First-principles data

tetragonal rutile O₂Sn, Al on the Sn site neighboring Al on the Sn site (AlSn–AlSn), charge 0, spin 1, about C1 symmetry, nucleus: Sn with 6 O at 2.02 to 2.26 Å, 4.86 Å from the atom with the most spin by HSE06 hybrid DFT → spin density integrated over the atom's Voronoi cell -0.006 electrons, s-orbital spin population in the atom's PAW sphere -0.003 electrons, p-projected spin magnetization within the atom's PAW sphere -0.005 electrons, d-orbital spin population in the atom's PAW sphere -0.002 electrons, f component of the site's PAW-sphere spin magnetisation 0.001 electrons
4H-polytype SiC(000-1) with a single H on each top C atom, after it has adsorbed 12.2 O per nm², 0.98 nm² surface cell by r2SCAN+rVV10 (remark: a rebuilt layer, which a real surface needn't reach; from a provisional projection; on the hexagonally stacked one of this polytype's two terraces) → initial-state average ICOHP of the back bonds to C left unbroken, for surface Si that gains 1 added O neighbors -7.24 eV, mean ICOHP of the intact Si–C back bonds after modification, for surface Si bonded to 1 added O -7.31 eV
Zr–O bond-breaking step in the wet etching of ZrO₂ (modeled by the Zr(OH)₃-OZr(OH)₃ cluster) by aqueous HO₂⁻ with retention of the etchant's O–O bond, 3 further explicit waters, etchant at 1 mol/L, a second alternative to the lowest path found, a path on which the metal first binds the new group by ωB97M-V/SMD//B3LYP-D4 (remark: this method missed its lab check; the metal has fewer neighbors than in many solids, so may react far more easily than its film; the metal may hold too few waters; ωB97M-V's barriers on metals are below measured ones; forms with a further bridge, which can be much lower, were left out) → Δ‡G at 25 °C (greatest increase from the reactants or any preceding local minimum) 42.8 kJ mol⁻¹
gaseous Mo(CO)(NH3), name: ammine(carbonyl)molybdenum by binary-encounter-Bethe (BEB) theory on G0W0 levels//ωB97X-D3(BJ) (remark: not checked against measurements) → kiz (Maxwellian, Te = 2 eV) 3.3e-15 m³/s, kiz (Maxwellian, Te = 3 eV) 1.3e-14 m³/s, kiz (Maxwellian, Te = 5 eV) 4.6e-14 m³/s, kiz (Maxwellian, Te = 10 eV) 1.5e-13 m³/s
gaseous Ti(CH2Ph)Cl3, name: (benzyl)trichlorotitanium by G0W0@ωB97X-D3(BJ)//ωB97X-D3(BJ) (remark: not checked against measurements) → ionisation energy of occupied level 13, counted from the highest, degenerate levels grouped 14.6 eV, ionisation energy of occupied level 14, counted from the highest, degenerate levels grouped 15.9 eV, ionisation energy of occupied level 15, counted from the highest, degenerate levels grouped 17.3 eV, ionisation energy of occupied level 16, counted from the highest, degenerate levels grouped 19.3 eV, ionisation energy of occupied level 17, counted from the highest, degenerate levels grouped 20.0 eV, ionisation energy of occupied level 18, counted from the highest, degenerate levels grouped 21.9 eV
rhombohedral GaInO₄Zn [R3m, No. 160], Cr on the Zn site (CrZn), ordered approximant, q = +2 defect with 2 unpaired e⁻, 1E20 defects/cc, free-carrier scattering not included by r2SCAN + T-matrix and Boltzmann transport (remark: this method missed its lab check on dopants that give free carriers; leaves out scattering by the defect's spin or reorientation; the real, disordered material conducts heat much less well) → average phonon-defect relaxation rate 1/τ at 1.5 THz, mass mismatch only 0.023 ns⁻¹
hafnon (HfO₄Si), Si on the Hf site neighboring N on the O site (SiHf–NO), q = +3 by r2SCAN meta-GGA (remark: such values missed their lab check; the frozen core may make Si's shifts 10 to 20% too large) → Si 2p XPS binding energy shift from the pristine host (initial-state approximation, one atom 1.4 Å away from the defect center) 2.77 eV, Si 2p XPS binding energy shift from the pristine host (initial-state approximation, one atom 3.1 Å away from the defect center) 1.52 eV, Si 2p XPS binding energy shift from the pristine host (initial-state approximation, one atom 3.8 Å away from the defect center) 1.16 eV
pristine rhodium (111) substrate, surface Rh atom (bonded to H and 9 Rh, and to Si of the adsorbate; 0.1 Å above the adsorbate-free surface's top heavy atom; one of 3 alike) beside reacted SiH3(NEt2) (split into C4H10NSi (on Rh) and 3 × H (on Rh)), surface coverage 1.01 nm⁻² by r2SCAN on r2SCAN+rVV10 geometries (remark: other products may be lower) → Bader charge on Rh in the ground state -0.31 e, Bader charge on core-ionised Rh, counting the hole's positive charge -0.35 e
Ru(acac)2(CO)₂* → Ru(acac)2(CO)* + CO* on O-modified Ru(0001) (O coverage 5.0 nm⁻²), 1.59 nm² cell, acac: acetylacetonate by r2SCAN+rVV10//rev-vdW-DF2 (remark: the same calculation in rev-vdW-DF2 missed its lab check on clean surfaces' barriers) → intrinsic activation energy of the surface step, from the adsorbed reactant 0.38 eV, coverage-induced shift of the transition-state energy from its clean-surface value, both relative to the gas phase 0.54 eV
Si2N2O [Cmc21], Al on Si's site next to O on N's site, charge -1, spin 1/2, about C1 symmetry, nucleus: N with 3 Si at 1.72 to 1.74 Å, 1.74 Å from the atom with the most spin by DD-PBE0 on HSE06 geometries (remark: this charge is never the stable one) → isotropic ¹⁴N hfcc 25.3 MHz, axial part b of the ¹⁴N hyperfine interaction (A∥ = a_iso + 2b) 3.28 MHz, ¹⁴N NQCC -2.13 MHz, spin density integrated over the atom's Voronoi cell 0.065 electrons
HfO2 [Pca21], interstitial Fe by DD-RSH-CAM (remark: a lower state may be missing; this method missed its lab check on levels) → FWHM at 300 K of the luminescence from electron capture by a centre of charge +3 0.74 eV
In₂O₃ in the amorphous phase, O atom (bonded to 4 In at 2.18 to 2.28 Å) (the higher in coupling of 2 such), quenched, defect-free, sample ID 5 by HSE06 on r2SCAN geometries (remark: such values missed their lab check; a learned potential made the glass; the sign means little, as η is near 1) → NQCC C_Q for ¹⁷O -2.60 MHz
gas-phase dissociative electron attachment e⁻ + Zr(NHtBu)(OMe)3 → Zr(NHtBu)(OMe)2⁻ + OCH3 by PBE0-D3(BJ)//ωB97X-D3(BJ) (remark: not checked against measurements) → Eth (thermochemical, 0 K) 4.49 eV
beta-Si₃N₄ (0001) (clean surface), C atom (bonded to 3 H and C; 2.0 Å above the adsorbate-free surface's top heavy atom; one of 7 alike) of intact adsorbed Ti(OiPr)4, surface coverage 0.67 nm⁻² by r2SCAN+rVV10 (remark: the surface is metastable, as it has a lower form) → shortest C–H bond length 1.09 angstrom, longest C–H bond 1.10 angstrom, bonded C–C distance 1.52 angstrom
BN [F-43m], interstitial Br, in the lowest form on its migration path by r2SCAN meta-GGA (remark: a rival form or path lies close; not checked against measurements) → lowest principal value of the defect elastic dipole, q = -1, Fermi energy at the valence-band maximum (expansion positive) 51.8 eV, elastic dipole tensor, middle principal component, q = -1, EF at VBM, positive if the defect expands the lattice 58.4 eV, maximum eigenvalue of the elastic dipole tensor Pij for q = -1 and EF = E_VBM (positive = expansive) 101.1 eV
amorphous Zr2Al2O7, reaction Al-O + H2 → Al-H + H-O of one molecule with one Al-O bond, at one 2.08 Å bond picked as typical, with the attacked Al bonded to 5 O, and the leaving O to 2 Al and 2 Zr at angles of 91°, 94° and 109° to the bond by transition-state theory on r2SCAN+rVV10 (remark: not checked against measurements; a learned potential made the glass; other bonds change too; may be several orders of magnitude too high; the search is unsure in glasses with a metal; a higher saddle may lie on the way; no tunnelling or back reaction) → log10(k/s⁻¹) at 25 °C, with the molecule already next to the bond -3.9, log10 per-bond rate (s⁻¹, equilibrated with 1 bar of gas, 25 °C) -29.2
hydroxylated (-111) surface of monoclinic ZrO₂ with 4.5 bridging OH groups per nm², band of the bend of OH bonded to Hf and Zr (mixed with the bend of OH bonded to Hf and two Zr; the highest in wavenumber of 3 such; one mode per cell) at the reacting site after the step O-HfCl3* + H2O → O-HfCl2(OH)* + HCl (earlier: HfCl4 binds at O-H and loses Cl as HCl), cell area 1.3 nm² by rev-vdW-DF2 (remark: such values missed their lab check in r2SCAN+rVV10; the product may have lower forms) → wave number (harmonic) 846 cm^-1
hydroxylated α-Al2O3(1-102), with 4.1 terminal OH and 4.1 bridging OH per nm², after adsorbing 4.9 HCl per nm², reaction HCl(g) → HCl(surface, split or whole), 1.22 nm² surface cell by HSE06//r2SCAN+rVV10 (remark: not checked against measurements; the starting surface has a lower form) → mean differential reaction energy over the range from zero to this coverage -1.45 eV, mean reaction energy between 3.3 nm⁻² and this coverage -0.78 eV
N replacing O near the interface of an amorphous HfO₂ layer on amorphous In₃GaZn₂O₈, distance to interface 1 = 2.6 Å, in a-In₃GaZn₂O₈, nearest neighbors 3 × In, 1 × Zn by HSE06 hybrid DFT (remark: one site in one model; a metastable level; the glass itself may hold the carrier; includes a wider rearrangement of the stack; not converged with the cell's size; its depth differs with its charge; this method missed its lab check; includes rebonding) → optical (vertical) transition level ε_opt(+2→+3) with respect to the valence band maximum of amorphous In₃GaZn₂O₈ -0.21 eV, energy gained by relaxing the defect in charge state +3 from the geometry of charge state +2 2.41 eV, ΔQ (+3/+2) 27.6 amu^½ Å
dried a-SiO₂ with strained, exposed Si atoms and 1.4 free OH groups per nm², surface O atom (bonded to 2 Si, and to Ta of the adsorbate; 0.3 Å below the adsorbate-free surface's top heavy atom) beside intact adsorbed Ta(NMe2)5, surface coverage 0.69 nm⁻² by r2SCAN+rVV10 (remark: one small patch, and a learned potential made the glass; the surface is metastable, as it has a lower form; at best metastable, as a reacted form is lower) → shortest O–Si bond length 1.66 angstrom, longest O–Si bond 1.97 angstrom, oxygen–tantalum bond distance to the adsorbate 2.18 angstrom
monoclinic (P21/c) HfO2 with Y on 12.5% of the cation sites and Mo on 6.25% of the cation sites, stress-free, one quasi-random Hf26Y4Mo2O64 cell by r2SCAN+rVV10 → density ρ 9.290 g/cm^3, effective frequency of the polar lattice vibrations 331 cm^-1
bilayer of α-In2Se3-type Al2Te3 (fourfold side down) in AbBcA CaAbC stacking, stacking order: bottom → top, anions: uppercase by r2SCAN+rVV10 (remark: rough, as the gap is nearly or fully closed) → perpendicular distance between facing atomic planes of neighbouring layers 3.590 angstrom, interlayer shear mode (SM) frequency for rigid layers 10.7 cm^-1, rigid-layer compressional mode frequency 20.5 cm^-1
hydroxylated anatase TiO₂(001) at a terminal OH coverage of 4.7 nm⁻², C atom (bonded to 2 H, C and P) of intact adsorbed BuPO3H2, surface coverage 0.78 nm⁻² by r2SCAN+rVV10 (remark: the real surface's full reconstruction is left out) → bond length d(C-H) 1.09 angstrom, bonded C–C distance 1.54 angstrom, bond length d(C-P) 1.78 angstrom, z coordinate relative to the highest non-hydrogen atom of the slab without adsorbate 2.8 angstrom
gaseous Te(OH)(OtBu), name: (tert-butoxo)(hydroxo)tellurium by ωB97M-V//ωB97X-D3(BJ) → proportion of Te 5p character in the extra electron's orbital in the optimised anion structure 90 %, proportion of O 2p character in the extra electron's orbital in the optimised anion structure 6 %, RMS radius of the excess-electron orbital in the relaxed anion 1.7 angstrom
Si, substitutional In neighboring substitutional In (InSi–InSi), net magnetization 0 μB (q = 0), 1 μB (q = -1) by r2SCAN meta-GGA (remark: such values missed their lab check) → luminescence band width at 0 K for capture of a hole by the defect with charge -1 0.11 eV
amorphous Ga-Zn oxide (Ga:Zn = 2:1), Ga atom (with a share of the trapped electrons; neighbours O at 1.95, 1.97 and 2.03 Å; nearest metal Zn at 2.41 Å; 1.56 Å from the defect) at an O vacancy (charge 0; the missing O was bonded to 2 Ga and 1 Zn; nearest metals Zn at 1.3 Å, Ga at 1.6 Å, Ga at 2.8 Å, Ga at 3.2 Å and Ga at 3.5 Å) by LAK ΔSCF on r2SCAN geometries (remark: not checked against measurements; a learned potential made the glass; includes a lasting rearrangement of the glass) → Ga 2p XPS binding energy shift vs. the mean over Ga atoms in the defect-free film 0.01 eV
Si-C bond oxidation by H₂O₂(aq) (low-k organosilicate, cluster model Si(OSiH₃)₂(OH)-CH₃), extra explicit H2O: 3, etchant: 1 mol/L, reaction type: multistep oxidation by ωB97M-V/SMD//B3LYP-D4 (remark: this method missed its lab check; probably too high, as this functional overestimates saddles with a long O-O bond) → free energy of the second transition state with respect to the isolated reactants, C–O bond making, Si–C bond breaking, O–O bond breaking and H transfer, 25 °C 174.2 kJ mol⁻¹
one rhenium atom on an unsupported InSe monolayer with one selenium vacancy on the upper side, adsorbed state for incidence from below by r2SCAN+rVV10 → Re Bader charge 0.33 e, Hirshfeld magnetic moment of Re 0.54 μ_B, net spin moment 1 μ_B, shortest Re–Se interatomic distance 2.37 angstrom, shortest Re–In interatomic distance 2.69 angstrom
Sr-doped polar orthorhombic Hf₀.₅Zr₀.₅O₂ (Pca2₁) with Sr on 3.12% of cation sites and charge-compensating vacancies on 1.56% of O sites, biaxially strained (+2%) (001) film, single Zr₁₆Hf₁₅SrO₆₃ SQS, coherent polarization reversal through the tetragonal structure by r2SCAN+rVV10 (remark: the tetragonal structure is no minimum here, so the path may pass by others) → mean anion displacement relative to the cations 0.485 angstrom, anion effective charge Z_eff averaged over its displacement -1.88 e
diamond (C), substitutional W (WC), charge +1, spin 1/2, about D2d symmetry, nucleus: C with 4 C at 1.53 to 1.56 Å, 2.97 Å from the atom with the most spin, mean of 4 alike by HSE06 hybrid DFT → principal ¹³C hyperfine coupling constant of smallest magnitude -0.45 MHz, ¹³C hyperfine tensor eigenvalue with the second-largest absolute value -2.12 MHz, ¹³C hyperfine principal value Azz (largest in magnitude) -2.14 MHz, core spin-polarisation contribution to the ¹³C Fermi contact term 0.18 MHz
a-InGaZnO (In:Ga:Zn = 1:1:2), O atom (bonded to 1 Ga and 2 Zn; 3.97 Å from the defect) at interstitial H (charge -1; as a hydroxyl; nearest metals Zn at 2.4 Å, Zn at 2.5 Å, Zn at 2.5 Å, Ga at 2.5 Å and Zn at 2.9 Å) by HSE06 on r2SCAN geometries (remark: such values missed their lab check; a learned potential made the glass; it may ionize in a larger cell; metals trap two of the electrons, and in HSE06 such forms are almost never as stable as charge +1; the sign means little, as η is near 1) → NQCC C_Q for ¹⁷O 3.46 MHz
unpassivated (110) face of rutile-structured GeO₂, ordered monolayer of the sulfonic acid C6H6O3S (R-SO3H → RSO3* + H*, R = phenyl, H* on a surface anion), molecular coverage 3.74 nm⁻², 2 per periodic cell by optB88-vdW on rev-vdW-DF2 geometries (remark: this kind of calculation missed its lab check; sensitive to the slab's thickness; such changes were mostly too negative) → ΔΦ (vacuum level shift, no band bending) -2.44 eV